First-principles data

HSE06@PBE gives the (110) surface of stishovite (SiO₂) [P4₂/mnm] (12.0 Å thin film) an ionization energy of 9.37 eV. When SiO2 (amorphous) is measured, the ionisation energy is 9.4 eV.